DFT results

cubic BAs [F-43m], +3.6% uniaxial strain along [111], other dimensions held by LDA -> energy relative to the unstrained cell 17.77 meV/atom, uniaxial stress, positive in tension 11.52 GPa